formula; space group; method; vacuum work function [eV]
silver tin diselenide (101̄7); R3̄m; RPBE; 4.65